Crystal & Symmetry & System & Theory & Remark & Lowest zone-center optical phonon frequency (negative if imaginary) [cm⁻¹] \\
\hline
B4 MgO & - & +3% equibiaxial strain in (112̄0) & vdW-DF & - & 182.6 \\
WS₂ & - & sheet, +3.2% in-plane uniaxial strain perpendicular to the shortest lattice vector & PET-OMat-S (machine-learned potential) & - & 279.0 \\
CoPt₃Ni₂ & #10 & - & PET-OMat-S (machine-learned potential) & - & 63.81 \\
In₂AlGaN₃As & #8 & - & GGA-PBEsol & - & 52.26 \\
ordered W₀.₂₅Mo₀.₇₅S₁.₅Se₀.₅ & #6 & - & GFN1-xTB (tight binding) & doubtful: it relaxed to a cell whose proportions differ from the given one's by over 8% & 21.11 \\
HfVO₄ & #7 & - & SevenNet-0 (machine-learned potential) & - & -39.58 \\
SnPtS3Se & P3m1 & -2.4% biaxial strain in the (0001) plane & vdW-DF-C09 & - & 31.63 \\
CaCdCo₂Al₈ & #65 & - & MACE-MPA-0 (machine-learned potential) & - & 41.04 \\
La₂TiNbO₇ & #40 & - & MACE-MPA-0 (machine-learned potential) & - & 61.87 \\
InAuSb2 & P3m1 & - & PET-MAD-S 1.6 (machine-learned potential) & - & 30.99 \\
MoGeSi & #107 & - & PET-OMat-S (machine-learned potential) & - & 185.7 \\
wurtzite GaP & #186 & uniaxially strained by +1% along [11̄00] & GGA-PBEsol & - & 73.46 \\